Computed values

With GGA-PBEsol, we obtain for monoclinic CdMnTe2 (cadmium manganese telluride) (Cm, no. 8) (+1.5% equibiaxial strain in (001)) a volume of 32.2 Å³/atom.
Calculations on rhombohedral LiBiO3 (lithium bismuth oxide) (R3, no. 146) with GGA-PBEsol yield a volume of 12.6 Å³/atom.